First-principles data

Ba3AlO (space group Pm-3m)
functional: vdW-DF-C09
formation energy from the elements: -1.3 eV/atom

Mg4 S4 Se1 Te1 Zn2 (space group Cm), +4.5% shear strain between [001] and [010]
functional: HSE06 hybrid DFT
calculated min. direct gap: 3.442 eV
energy relative to the unstrained structure: 2.747 meV/atom
tangential stress: 0.820 GPa

As2 Li2 Na1 Y1 (space group P-3m1)
functional: r2SCAN0
calculated energy gap: 1.7 eV

Ni5 Pt1 (space group P-6m2), +0.75% biaxial strain in the (0001) plane
functional: HSEsol
calculated energy gap: 0.0 eV

Cu1 Hf1 Ta1 (space group P4/nmm)
functional: r2SCAN meta-GGA
volume: 17 Å3/atom

Al1 Au1 In4 Te8 (space group P-42m), on the lattice of AgIn4AlTe8
functional: HISS
calculated energy gap: 1.3 eV

Cu1 Nb2 Zr2 (space group I4/mmm)
functional: rev-vdW-DF2
DOS within ~0.2 eV of EF: 1.121 states/eV per atom

Al3 S4 Sb1 Se2 (space group Cm)
functional: HSE06 hybrid DFT
lowest optical phonon frequency at Γ (imaginary shown as negative): 45.53 cm^-1

Al1 Ca1 F6 (space group Fm-3m), -0.75% uniaxial strain along [111]
functional: TPSS
calculated energy gap: 0.0 eV

Ga5P3Se3 (space group Pmm2)
functional: HSEsol
CBM effective mass: 0.21 m0

Ag1 S1 Se1 Y1 (space group P3m1), -1% biaxial strain in the (0001) plane
functional: DFT (PBEsol)
lowest optical phonon frequency at Γ (imaginary shown as negative): 15.48 cm^-1
mean electronic dielectric constant ε∞: 8.141
n∞ (orientational average): 2.853
birefringence n∥ − n⊥ relative to the optic axis: -0.017

Ag2 As1 Nb1 O6 (space group P-1)
functional: DFT (PBEsol)
incompressibility: 63 GPa

Al1 Hg2 I4 In1 (space group P1)
functional: N12-SX
calculated min. direct gap: 2.311 eV

CsCl-type RuSi (space group Pm-3m), -2.4% uniaxial strain along [111]
functional: HSE06 hybrid DFT
volume: 12 Å3/atom

Au2 Ti1 Zn1 (space group P4/mmm)
functional: r2SCAN meta-GGA
formation energy from the elements: -0.4 eV/atom

Cd2 Si1 Sn1 Sr1 (space group I4mm)
functional: DFT-LDA
formation energy from the elements: -0.3 eV/atom

La2 Mg1 O6 Si1 (space group I4/m), +2.4% biaxial strain in the (001) plane
functional: mBEEF
energy relative to the unstrained structure: 11.43 meV/atom
⟨σ∥⟩ (tension positive): 6.908 GPa

Co2 Nb1 Ti8 V1 (space group I4/mmm), +2% biaxial strain in the (001) plane
functional: MACE-MPA-0 (machine-learned potential)
volume: 16 Å3/atom

Au1 Pd1 Si2 Sr1 (space group I-4m2), +2.4% uniaxial strain along [110]
functional: r2SCAN meta-GGA
lattice constant a: 4.407 Å
lattice parameter c: 9.921 Å
mass per unit volume: 7.714 g/cc
mean nearest-neighbor separation: 2.646 Å
shortest center-to-vertex distance in the Pd coordination polyhedron: 2.542 Å
maximum first-shell bond length around palladium: 2.542 Å

Ni4 S3 Te1 (space group Pm), +0.75% uniaxial strain along [100]
functional: r2SCAN+rVV10
calculated energy gap: 0.0 eV

LiF2 (space group P-1)
functional: HSE06 hybrid DFT
calculated energy gap: 4.4 eV

Cs2HgF5 (space group P4/mmm)
functional: HSE12
volume: 24 Å3/atom

C1 Ti1 W1 (space group Cm)
functional: LAK
volume: 13 Å3/atom

Ge3 Pt1 Sr1 (space group Fmm2)
functional: optB86b-vdW
DOS within ~0.4 eV of EF: 0.327 states/eV per atom

Cu2 Hf2 Pd1 (space group I4/mmm)
functional: BEEF-vdW
calculated energy gap: 0.0 eV

Au1 Pd1 Ti6 (space group Pm-3)
functional: rev-vdW-DF2
formation energy from the elements: -0.4 eV/atom

NaIrS2 (space group R3m)
functional: evGW0@r2SCAN
calculated energy gap: 1.8 eV

Au1 O6 Sr2 Y1 (space group Fm-3m), on the lattice of Ba2YAuO6
functional: DFT (PBEsol)
calculated min. direct gap: 1.841 eV

Ag2 Cu1 Ru1 (space group I-4m2)
functional: HSE06 hybrid DFT
calculated energy gap: 0.0 eV

BaPt4Cd (space group F-43m)
functional: r2SCAN+SOC
volume: 20 Å3/atom

C3 Si5 (space group Amm2), at 8 GPa
functional: DFT (PBEsol)
lattice constant a: 2.738 Å
length of lattice vector b: 6.433 Å
lattice parameter c: 10.47 Å
mass per unit volume: 3.177 g/cc
mean nearest-neighbor separation: 1.808 Å
shortest center-to-vertex distance in the Si coordination polyhedron: 1.833 Å

Hf1 Li2 Rb2 Se4 (space group C222)
functional: optB86b-vdW
remark: doubtful: it includes the strain energy of another functional's geometry
formation energy from the elements: -1.3 eV/atom